HNEt2 adsorbed on Ru(0001), with a quarter layer of O in hcp hollows (2×2), coverage 0.99 per nm², intact / r2SCAN+rVV10 / length of the shortest adsorbate-to-surface N-Ru bond 2.31 Å / shortest N-H···O hydrogen bond length, from adsorbate H to acceptor O 2.04 Å / largest Δd(C-N) on adsorption 0.034 Å / largest Δd(C-H) on adsorption -0.017 Å